DFT results

| formula | symmetry | functional | cell volume per atom [Å^3/atom] |
|---|---|---|---|
| ZrSiC2 | P3m1 | PET-OMat-S (machine-learned potential) | 13.5 |